First-principles data

low-density non-crystalline InGaZnO4 (mass density 5.24 g/cm³), In atom (bonded to 6 O; 3.09 Å from the defect) at interstitial H (charge +1; as a hydroxyl; nearest metals Ga at 2.5 Å, Zn at 2.5 Å, Zn at 2.9 Å, In at 3.1 Å and In at 3.4 Å) by DFT-r2SCAN (remark: such values missed their lab check, which had only other elements; a learned potential made the glass; the sign means little, as η is near 1) -> C_Q(¹¹⁵In) -173 MHz, quadrupolar asymmetry parameter ηQ 0.92